[RPA@PBEsol] GaFe₂Ge (Fm-3m, No. 225) (remark: doubtful: it includes the strain energy of another functional's geometry): formation enthalpy = 0.0 eV/atom
[PET-MAD-S 1.6 (machine-learned potential)] Y3Lu3Ru4In2 (I4/mmm): formation enthalpy = -0.5 eV/atom
[r2SCAN+D3(BJ)] Sn₂ZrHfS₈ (Cm, No. 8): formation enthalpy = -1.2 eV/atom
[SCAN] Ti₂ZrNbN₄ (Pmm2, No. 25) (remark: doubtful: it includes the strain energy of another functional's geometry): formation enthalpy = -1.7 eV/atom
[DFT-PBEsol] TiZrNb₂N₄ (P3m1, No. 156): formation enthalpy = -1.6 eV/atom
[DFT-PBEsol] SnMnAg₂S₄ (I-42m, No. 121): formation enthalpy = -0.1 eV/atom
[DFT-HSE06] Cd6HgSe3Te4 (R3m): formation enthalpy = -0.6 eV/atom
[DFT (LDA)] PtRbO₆Br (P312, No. 149) (remark: doubtful: it includes the strain energy of another functional's geometry): formation enthalpy = -0.7 eV/atom
[optB88-vdW] ordered TaMo₀.₅W₁.₅ (Cmmm, No. 65) (remark: doubtful: it includes the strain energy of another functional's geometry): formation enthalpy = -0.1 eV/atom
[SevenNet-0 (machine-learned potential)] Ag₂SrSe₂ (P-3m1, No. 164): formation enthalpy = -0.9 eV/atom
[DFT-r2SCAN] AlCo₂Ta (P4/mmm, No. 123): formation enthalpy = -0.3 eV/atom
[DFT-r2SCAN] HgAgFrS₂ (I-4m2, No. 119): formation enthalpy = -0.6 eV/atom
[SCAN] Hg₂SnSiBi₄ (I-4, No. 82) (remark: doubtful: it includes the strain energy of another functional's geometry): formation enthalpy = 0.2 eV/atom
[rMS-RPBEl] SnMgCa (P6₃mc, No. 186) (remark: doubtful: it includes the strain energy of another functional's geometry): formation enthalpy = -0.5 eV/atom
[DFT-PBEsol] PtV (P4/mmm, No. 123): formation enthalpy = -0.6 eV/atom
[optB88-vdW] Cu₂Mg₂Ca (I4/mmm, No. 139): formation enthalpy = -0.1 eV/atom